First-principles data

Ca1 I6 Mg1 Rb2 [Pm] / HSE / calculated lowest direct bandgap 3.918 eV
ordered Na0.5Li0.5KS [C2] / B1WC / calculated lowest direct bandgap 3.304 eV